{"formula": "MgIn5", "case": "slab model of the (10-10) surface, t_film ≈ 10 Å, surface ∥ parent {11-20}_hex, Al replacing the outermost In", "xc": "PBE", "mean distance to the nearest neighbour [Å]": 2.830, "height between the outermost atoms [Å]": 6.944, "distance from a replaced site to the nearest atom of the rest of the film [Å]": 2.782}
{"formula": "Sn2Ge2P2IBr", "case": "nanosheet", "xc": "PBEsol", "remark": "doubtful", "electron affinity [eV]": 4.3}
{"formula": "InAlO3", "sg": "P63/mmc", "case": "point defect Si_{Al}, substitution level 1/6", "xc": "PBE+D3(BJ)", "calculated widest gap near the Fermi level [eV]": 1.898, "calculated gap between filled and empty levels [eV]": 0.000}
{"formula": "(11-20) NaBiSSe surface", "sg": "R3m", "case": "8.3 Å slab", "xc": "LAK", "remark": "doubtful: it includes the strain energy of another functional's geometry", "surface energy [J/m²]": 0.3}
{"formula": "B20 PtAl", "sg": "P213", "case": "(001) surface, 9.8 Å film", "xc": "PBE", "surface energy [J/m²]": 1.4}
{"formula": "Ba2YTaO6", "sg": "Fm-3m", "case": "(110) surface, 11.9 Å film", "xc": "MACE-MPA-0 (machine-learned potential)", "surface energy [J/m²]": 1.3}
{"formula": "GeSi9", "sg": "I-4m2", "xc": "SevenNet-l3i5 (machine-learned potential)", "shear modulus (Hill average) [GPa]": 46.39, "Young's modulus (Hill average) [GPa]": 118.6, "elastic constant C11 [GPa]": 156.9, "elastic constant C12 [GPa]": 46.63, "elastic constant C13 [GPa]": 64.81, "elastic constant C33 [GPa]": 136.9}
{"formula": "(100) KCoMnAs2 surface", "sg": "I-4m2", "case": "5.7 Å slab", "xc": "PW91", "density of states within about 0.2 eV of the Fermi level [states/eV per atom]": 0.486, "largest spin moment on one atom [μB]": 3.370}
{"formula": "(100) Ga5AsSb4 surface", "sg": "I-4m2", "case": "6.5 Å slab", "xc": "PET-MAD-S 1.6 (machine-learned potential)", "surface energy [J/m²]": 0.6}
{"formula": "MoSeTe", "sg": "P3m1", "case": "nanosheet, layer number N = 1", "xc": "rev-vdW-DF2", "hole mass (harmonic mean over directions) [m_e]": 0.851}
{"formula": "Ge2PBr", "sg": "Pmn21", "case": "nanosheet, 2 monolayers", "xc": "LDA", "cleavage energy [J/m²]": 0.2}
{"formula": "LiAg3Br4", "sg": "C2/m", "xc": "PET-MAD-S 1.6 (machine-learned potential)", "remark": "without LO-TO splitting", "top optical phonon [cm⁻¹]": 223}